DFT results

Au-In compound Au5In (No. 123), point defect Ag_Au (next to 9 Au and 1 In), 1 in 20
functional: mBEEF
remark: doubtful: it includes the strain energy of another functional's geometry
energy of substitution: -0.10 eV

TaNb2AsP2 (No. 44), neutral point defect V_Ta (next to 6 P), 48-atom cell
functional: hybrid DFT (HSE06)
computed energy gap between occupied and unoccupied states: 0.000 eV